Simulation summary

| Formula | Symmetry | System | Method | Remark | Result | observed |
|---|---|---|---|---|---|---|
| NbWV2S8 | P3m1 | Y substituting for Nb, 1 in 4 | r2SCAN meta-GGA | - | electronic density of states near the Fermi level (within about 0.4 eV) 0.274 states/eV per atom; DOS spin polarization near E_F -20.79 %; M_tot per cell 7.732 μB; largest local spin magnetic moment μ_spin 1.000 μB | - |
| Sm2CrMoO8 (samarium chromium molybdenum oxide) | I-4m2 | - | HSE06 hybrid DFT | - | calculated electronic band gap 0.00 eV | - |
| Te6As3P5 | Pm | - | rev-vdW-DF2 | - | mass density 5.621 g/cm^3; average nearest-neighbour interatomic distance 2.620 Å; cell length a 6.754 Å; b lattice parameter 3.916 Å; lattice constant c 13.01 Å; β angle of the conventional unit cell 100.7 degrees | - |
| NbVO5 | Pmn21 | Mo substituting for Nb, 25% Mo | r2SCAN meta-GGA | - | M_tot per cell 1 μB | - |
| In2Te3 | R-3c | (10-11) surface, 6.1 Å film | HSE06 hybrid DFT | doubtful: it includes the strain energy of another functional's geometry | surface energy per unit area 0.05 J/m² | - |
| Ag7Cu2 | R-3 | neutral Ag vacancy (next to 6 Ag and 6 Cu), 36-atom cell | r2SCAN meta-GGA | - | average outward relaxation of the first-neighbor shell around the defect -0.013 Å; displacement d_max of the most displaced host atom 0.204 Å | - |
| Fe-Pd-Au compound Fe2Pd3Au | P4/mmm | (110)-oriented surface, 3.9 Å thick film | HSE06 hybrid DFT | - | calculated electronic band gap 0.00 eV | - |
| Ag4CdGe2S7 | Cc | Pb substituting for Ge (site 2 of 2), site fraction 1/4 | HSE06 hybrid DFT | doubtful | calculated max. energy gap near E_F 1.139 eV | - |
| Au-Ag compound Au3Ag7 | C2/m | - | r2SCAN meta-GGA | - | shortest interatomic distance d_min 2.886 Å | - |
| La-Pd-Al compound LaPd2Al2 | P4/nmm | neutral antisite La on the Al sublattice (4-fold site), 30 atoms per supercell, pure elements as reference | SevenNet-0 (machine-learned potential) | - | E_f 1.03 eV | - |
| Sc3RuCoGa4 | P-6 | - | optPBE-vdW | - | V/N 16.7 Å³ per atom | - |
| Ag2PdSnF8 | P-1 | (110) surface, 11.2 Å film | DFT (PBEsol) | - | calculated electronic band gap 0.83 eV | - |
| zinc telluride | P6422 | Ni substituting for Zn, site fraction 1/12 | MS-PBEl | doubtful: the moment doesn't fit the electron count, so bands are partly filled on this k-mesh | M_tot per cell 1.777 μB; largest local spin magnetic moment μ_spin 1.105 μB | - |
| dimagnesium silicate | Cmc21 | Ru substituting for Si, site fraction 1/6 | r²SCAN+D3(BJ)-ATM | doubtful | calculated max. energy gap near E_F 1.653 eV | undoped Mg2SiO4 (forsterite, Pnma): band gap 7.8 eV |
| La2PdSi3 | Fmmm | neutral Si-on-Pd antisite, 24-atom cell | r²SCAN+SOC | - | electronic density of states near the Fermi level (within about 0.4 eV) 0.368 states/eV per atom | - |
| Y6As2P3Bi | C2 | - | HSE06 hybrid DFT | doubtful: it includes the strain energy of another functional's geometry | formation energy per atom -1.68 eV/atom | - |
| Y2In2SeS5 | Cm | - | HSE06+D3 | - | calculated electronic band gap 1.57 eV | - |
| CsK2Br3 (cesium potassium bromide) | Immm | (010)-oriented surface, 6.9 Å thick film | r²SCAN+D4 | - | calculated electronic band gap 5.06 eV | - |
| ScPtGe (scandium platinum germanide) | Pnma | neutral Sc self-interstitial, 24 atoms per supercell, pure elements as reference | optB88-vdW | doubtful: it includes the strain energy of another functional's geometry | E_f 2.10 eV | - |
| CaMgSb2 | - | (100) film, about 9 Å thick ({100} on the underlying tetragonal axes), with Zn for the outermost Mg | HISS | - | ionisation energy 4.58 eV | - |
| VNbO4 (vanadium niobium oxide) | Cmm2 | (100)-oriented surface, 13.1 Å thick film | HSE06 hybrid DFT | doubtful: it includes the strain energy of another functional's geometry | surface energy per unit area 0.81 J/m² | - |
| CaAu4Ag2 | I4/mmm | (101) surface, 8.5 Å film | r2SCAN meta-GGA | - | vacuum work function 4.62 eV | - |
| Ba2NbSnO6 (barium niobium tin oxide) | Fm-3m | - | DFT (PBEsol) | - | formation energy per atom -2.61 eV/atom | - |
| Ag-In compound AgIn3 | Pm-3m | Mg substituting for In (10-fold site), site fraction 1/18 | r2SCAN meta-GGA | doubtful | electronic density of states near the Fermi level (within about 0.4 eV) 0.400 states/eV per atom | - |
| LaScNiP2 | P63mc | - | r2SCAN meta-GGA | - | formation energy per atom -1.50 eV/atom | - |
| Nb-Mo-Ru compound Nb6MoRu | I4/mmm | - | vdW-DF3-opt1 | - | electronic density of states near the Fermi level (within about 0.2 eV) 0.659 states/eV per atom | - |
| Mg-Sc-Pd compound MgScPd6 | P4/mmm | neutral antisite Mg on the Sc sublattice, 32 atoms per supercell, pure elements as reference | SevenNet-0 (machine-learned potential) | - | E_f 1.57 eV | - |
| Sr2Au2PAs | P-6m2 | (11-20)-oriented surface, 6.6 Å thick film | r²SCAN+SOC | doubtful: the gap is so narrow that the bands may be crossed or inverted | calculated minimum direct band gap 0.064 eV | - |
| niobium(II) sulfide | P3m1 | Ga substituting for Nb, site fraction 1/18 | MS-B86bl | - | electronic density of states near the Fermi level (within about 0.4 eV) 0.602 states/eV per atom | - |
| Sc10In3Te3 (scandium indium telluride) | P-62m | Ga substituting for In, site fraction 1/6 | r²SCAN+SOC | - | electronic density of states near the Fermi level (within about 0.4 eV) 0.767 states/eV per atom | - |
| V-Cr-Zn compound V5Cr4Zn | P4/mmm | (101)-oriented surface, 5.7 Å thick film | r²SCAN+rVV10 | - | electronic density of states near the Fermi level (within about 0.2 eV) 1.113 states/eV per atom | - |
| ScRh3B4 (scandium rhodium boride) | P63/m | Mg substituting for Sc, site fraction 1/4 | HISS | - | electronic density of states near the Fermi level (within about 0.4 eV) 0.143 states/eV per atom | - |